First-principles data

Crystal  Symmetry  Functional  Hole effective mass (harmonic mean over directions) [m_e]
NiPtTi2Ge2  R3m  AM05  1.042